orthorhombic RuCo2IrRh2Al6 [Pmm2] by TM -> theoretical band-gap energy 0.00 eV
TiMn2In [P4/mmm], on the lattice of TiMn2Al by PBEsol+DMFT -> theoretical band-gap energy 0.00 eV
LiCuAl2Se2S2 [C2] by PBEsol+D3 -> theoretical band-gap energy 2.18 eV
trigonal Mn2Ga3 [P-3m1], -3.6% biaxial strain parallel to (0001) by DFT (PBEsol) -> theoretical band-gap energy 0.00 eV
Sc10CoRu [P-1] by DFT (PBEsol) -> theoretical band-gap energy 0.00 eV
triclinic KAuS2O8 [P-1] by HLE16 -> theoretical band-gap energy 1.63 eV
triclinic C14H4S12 [P-1], +2.4% biaxial (010) strain at constant perpendicular cell length by N12-SX -> theoretical band-gap energy 2.15 eV
rhombohedral Sc3Y2Ga2N7 [R3m] by hybrid DFT (HSE06) -> theoretical band-gap energy 1.38 eV